{"formula": "Li4Zn7Sn3P10", "sg": "C2, No. 5", "xc": "r²SCAN+rVV10", "mass per unit volume [g/cm^3]": 4.22, "energy relative to the most stable decomposition products [meV atom⁻¹]": 24, "cohesive energy (E_coh) [eV/atom]": 3.10}
{"formula": "Dy2O2Te", "sg": "I4/mmm, No. 139", "case": "temperature: 300", "xc": "Boltzmann equation in PET-OMat, on a structure that the potential relaxed and DFT didn't", "relative weight of the Wigner coherence term in κ_lat at room temperature (BTE with an ML interatomic potential) [%]": 2, "four-phonon scattering rate normalized to the total rate for heat-carrying phonons at room temperature (BTE with MLP force constants) [%]": 7, "mean free path above which phonons carry half of the heat at room temperature (Boltzmann transport, machine-learned potential) [nm]": 16.7}